At the HSE06 hybrid DFT level, Sn on Se's site in free-standing monolayer 1T-PtSe2 (remark: such sites, shapes and spins missed their lab check) shows a nearest-neighbour Sn–Pt distance in charge state 0 of 2.55 angstrom, a Bader charge of Sn for the defect in charge state 0 of 1.02 e, a net magnetic moment from spin at q = -1 of 1 μ_B, a nearest-neighbour Sn–Pt distance in charge state -1 of 2.61 angstrom, a Bader charge of Sn for the defect in charge state -1 of 0.90 e and a net magnetic moment from spin at q = -2 of 0.0 μ_B.